Compound  Case  Theory  Remark  Infrared intensity per cell for polarization perpendicular to the surface [km/mol]
Si(001)-2x1 with a chemisorbed H layer  band of the antisymmetric stretch of H bonded to two Si (one mode per cell) at the reacting site after the step H* + H* → H2(g) (with both atoms from the first of two neighbouring top atoms that aren't dimerised (SiH-H and SiH-H); each site atom also has an outer H), cell area 2.4 nm²  DFT (PBEsol)  not checked against measurements; the product may have lower forms  7.4
amorphous SiO₂ surface carrying 4.1 × 10¹⁴ OH/cm²  band of the bend of OH bonded to Si (the highest in wavenumber of 3 such; one mode per cell) at the reacting site before the step O-H* + SiMe3Cl → O-SiMe3* + HCl, cell area 1.5 nm²  r2SCAN+rVV10  not checked against measurements; one small patch, and a learned potential made the glass  8.9